Computed values

formula	space group	functional	result
L12 TiCo₃	-	r2SCAN	average QTAIM charge of Ti 1.38 e; average QTAIM charge of Co -0.46 e
C1 Ge2 Mo2 Sr1	P4/mmm, no. 123	r2SCAN	average QTAIM charge of Sr 1.38 e; average QTAIM charge of Mo 0.75 e; average QTAIM charge of Ge -0.70 e; average QTAIM charge of C -1.46 e
YNiZnGe2	I-4m2	r2SCAN	average QTAIM charge of Y 1.68 e; average QTAIM charge of Ni -0.33 e; average QTAIM charge of Zn 0.18 e; average QTAIM charge of Ge -0.76 e
Br8 Pa1 Pb2	C2/m, no. 12	r2SCAN+rVV10	average QTAIM charge of Pb 1.18 e; average QTAIM charge of Pa 2.31 e; average QTAIM charge of Br -0.58 e
ordered ScAuGe₀.₅Si₀.₅	Pm, no. 6	r2SCAN	average QTAIM charge of Sc 1.67 e; average QTAIM charge of Au -1.48 e; average QTAIM charge of Ge -0.30 e; average QTAIM charge of Si -0.07 e
β-RuP4	P-1	r2SCAN	average QTAIM charge of Ru 0.18 e; average QTAIM charge of P -0.04 e
La5 Mg1	P-62m, no. 189	r2SCAN	average QTAIM charge of La 0.08 e; average QTAIM charge of Mg -0.38 e
O6 Po1 Rb6	R-3, no. 148	r2SCAN	average QTAIM charge of Rb 0.81 e; average QTAIM charge of Po 2.84 e; average QTAIM charge of O -1.29 e
Ca4Ag3Zn	Pmm2	r2SCAN	average QTAIM charge of Ca 1.34 e; average QTAIM charge of Ag -1.40 e; average QTAIM charge of Zn -1.16 e
Dy1 K3 Pr2 Te6	C2/m, no. 12	r2SCAN+rVV10	average QTAIM charge of K 0.79 e; average QTAIM charge of Pr 1.79 e; average QTAIM charge of Dy 1.80 e; average QTAIM charge of Te -1.29 e
Ag1 Cu1 La3	Cmcm, no. 63	r2SCAN	average QTAIM charge of La 0.91 e; average QTAIM charge of Cu -1.30 e; average QTAIM charge of Ag -1.42 e
CaRuRhC2	I-4m2	r2SCAN	average QTAIM charge of Ca 1.45 e; average QTAIM charge of Ru 0.32 e; average QTAIM charge of Rh 0.08 e; average QTAIM charge of C -0.93 e
Al2 Hf2 Pd1	P4/mbm, no. 127	r2SCAN	average QTAIM charge of Hf 1.19 e; average QTAIM charge of Pd -2.65 e; average QTAIM charge of Al 0.14 e
Ir1 Pt3 Sc2 Si4	P-4m2, no. 115	r2SCAN	average QTAIM charge of Sc 1.68 e; average QTAIM charge of Ir -1.48 e; average QTAIM charge of Pt -2.17 e; average QTAIM charge of Si 1.16 e
SrZn6Al4	P-6m2	r2SCAN	average QTAIM charge of Sr 1.35 e; average QTAIM charge of Zn -0.55 e; average QTAIM charge of Al 0.48 e
Ca3Mo2O7	Cmc21	r2SCAN+U	average QTAIM charge of Ca 1.59 e; average QTAIM charge of Mo 2.32 e; average QTAIM charge of O -1.34 e
Sr2NiPdN	P4/mmm	r2SCAN	average QTAIM charge of Sr 1.36 e; average QTAIM charge of Ni 0.06 e; average QTAIM charge of Pd -1.32 e; average QTAIM charge of N -1.47 e
Pb2InI5	I4/mcm	r2SCAN+rVV10	average QTAIM charge of Pb 1.02 e; average QTAIM charge of In 0.70 e; average QTAIM charge of I -0.55 e
TlTe2O6	Fd-3m	r2SCAN	average QTAIM charge of Tl 0.88 e; average QTAIM charge of Te 3.23 e; average QTAIM charge of O -1.22 e
Ca1 Pt1 Sr2	Cmcm, no. 63	r2SCAN+rVV10	average QTAIM charge of Sr 1.05 e; average QTAIM charge of Ca 0.60 e; average QTAIM charge of Pt -2.69 e
As2 Ca1 In2	P6₃/mmc, no. 194	r2SCAN+rVV10	average QTAIM charge of Ca 1.44 e; average QTAIM charge of In 0.59 e; average QTAIM charge of As -1.31 e
Au1 Br4 Ir1	C2/c, no. 15	r2SCAN+rVV10	average QTAIM charge of Au 0.22 e; average QTAIM charge of Ir 0.67 e; average QTAIM charge of Br -0.22 e
tetragonal thallium monoselenide	I4/mcm, no. 140	r2SCAN+rVV10	average QTAIM charge of Tl 0.65 e; average QTAIM charge of Se -0.65 e
dimanganese trisulfate	C2/c, no. 15	r2SCAN+U	average QTAIM charge of Mn 1.96 e; average QTAIM charge of S 4.10 e; average QTAIM charge of O -1.35 e
Mg3Zn7Al2	R-3m	r2SCAN	average QTAIM charge of Mg 1.56 e; average QTAIM charge of Zn -0.75 e; average QTAIM charge of Al 0.29 e
Bi1 Br6 Dy1	C2, no. 5	r2SCAN+rVV10	average QTAIM charge of Dy 2.02 e; average QTAIM charge of Bi 1.52 e; average QTAIM charge of Br -0.59 e
Eu3 Np1 O7	P-1, no. 2	r2SCAN	average QTAIM charge of Eu 1.96 e; average QTAIM charge of Np 2.77 e; average QTAIM charge of O -1.23 e
C5H6OS	P212121	r2SCAN+rVV10	average QTAIM charge of C 0.08 e; average QTAIM charge of H 0.08 e; average QTAIM charge of O -1.17 e; average QTAIM charge of S 0.29 e
Au3 Ga7 La1	R-3c, no. 167	r2SCAN	average QTAIM charge of La 1.55 e; average QTAIM charge of Au -1.17 e; average QTAIM charge of Ga 0.28 e
Ga1 Sc1 Y1	Pnma, no. 62	r2SCAN	average QTAIM charge of Y 1.43 e; average QTAIM charge of Sc 1.20 e; average QTAIM charge of Ga -2.63 e
Bi2 Cs2 Li1 Tl1	Ibam, no. 72	r2SCAN+rVV10	average QTAIM charge of Cs 0.67 e; average QTAIM charge of Li 0.87 e; average QTAIM charge of Tl 0.01 e; average QTAIM charge of Bi -1.11 e
Hf6 N1 Ni2	C2/m, no. 12	r2SCAN	average QTAIM charge of Hf 1.01 e; average QTAIM charge of Ni -2.04 e; average QTAIM charge of N -1.99 e